DFT-r2SCAN predicts that BaCaLa2Co (No. 123) has a net magnetization of 0.0 Bohr magnetons per atom. DFT-r2SCAN gives DySe2 (No. 129) a wavelength of the dip in reflectivity of 480 nm and a R_min at the reflectivity dip of 16 %. DFT-r2SCAN predicts that PdGa2Al8 (No. 12) has an unscreened plasma frequency of 8.02 eV, an rms Fermi velocity ⟨v_F²⟩^(1/2) of 10.7 ×10⁵ m/s, a resistivity–mean free path product (ρλ) of 8.67 ×10⁻¹⁶ Ω m², a plasma frequency along the direction where it is lowest of 7.40 eV, a max. plasma freq. of 8.82 eV and a ρλ product along the best axis of 7.29 ×10⁻¹⁶ Ω m². DFT-r2SCAN predicts that EuAuIn2 (Cmcm) has a rigidity modulus of 31.3 GPa, a modulus of elasticity of 80.2 GPa, a ν of 0.28, a ρ_calc of 9.81 g/cm^3, a bulk modulus B of 60.3 GPa and a universal elastic anisotropy index of 0.60.